Computed values

At the LDA on r²SCAN+rVV10 geometries level, a free-standing (0001) film of 4 cation layers cut from hexagonal (P-3m1) La2O3 (Miller indices referred to a 3.9 × 3.9 × 6.1 Å cell, 2×2 surface cell, 1 NH3 adsorbed per 53 Å² cell on each surface) (remark: not checked against measurements; sensitive to the arrangement of H) shows an abs(E_vac(top face) − E_vac(bottom face)) of 0.00 eV.